Calculated properties

α-cristobalite SiO2(101) with 4.9 single silanols per nm², surface O atom (bonded to Si, and to Hf of the adsorbate; 0.4 Å below the adsorbate-free surface's top heavy atom) beside the adsorbed product of the step O-Hf(NEt2)3* → O-Hf(NEt2)(NEtCHMe)* + HNEt2 (earlier: Hf(NEt2)4 binds at O-H and loses NEt2 as HNEt2), coverage 0.61 per nm² | PBEsol ΔSCF on r²SCAN+rVV10 geometries (remark: its lab check passed, but had no case like this; the product may have lower forms) | O 1s XPS peak position on a binding-energy scale zeroed at the adsorbate-free surface's vacuum level and calibrated with one measured line: 536.26 eV | XPS chemical shift of O 1s from the substrate component: -1.68 eV